DFT results

crystal, symmetry, system, method, DOS within ~0.2 eV of EF [states/eV per atom]
orthorhombic ZrTiTa2Mo6, Amm2, "-1.5% biaxial strain in (001), no Poisson relaxation", OFR2, 0.830
Sc3Ru2Si, P4/mmm, -, optPBE-vdW, 0.384